{"compound": "Al3Ta (tantalum trialuminide)", "space_group": "I4/mmm", "system": "Al self-interstitial, Al3Ti-type structure", "method": "PBEsol + transition-state theory with r²SCAN vibrations", "remark": "the same calculation in r2SCAN missed its lab check on diffusion in compounds", "log10 of the defect diffusion coefficient along the c axis in cm²/s at 300 °C": -15.7}
{"compound": "vacuum-separated ZrO2 (-101) slab containing 8 cation layers and constructed from the monoclinic structure (space group P21/c)", "system": "surface substitution 3 O → 2 N, coverage 1 per 35 Å² on each side", "method": "r²SCAN+rVV10", "remark": "not checked against measurements", "average net cation charge from Bader analysis in cation layer 1 from the surface, mean of both surfaces [e]": 2.51, "average net cation charge from Bader analysis in cation layer 2 from the surface, mean of both surfaces [e]": 2.56, "average net cation charge from Bader analysis in cation layer 3 from the surface, mean of both surfaces [e]": 2.64, "average net cation charge from Bader analysis in cation layer 4 from the surface, mean of both surfaces [e]": 2.68}
{"compound": "Al5 cluster on Pt(111)", "system": "lowest-energy geometry found, no chemical reaction with the support", "method": "RPBE", "remark": "the same calculation in r2SCAN+rVV10 missed its lab check; a larger cell may hold a lower, longer shape; rests on an intact structure that is metastable against reacting with the surface", "E_(N−1) + E_1 − E_N (adsorbed clusters and isolated adatom) [eV]": -0.21}
{"compound": "wurtzite gallium nitride", "system": "Ru interstitial defect", "method": "DFT-HSE06", "nearest-neighbour Ru–N distance, charge state +2 [angstrom]": 2.18, "nearest-neighbour Ru–N distance, charge state 0 [angstrom]": 1.80}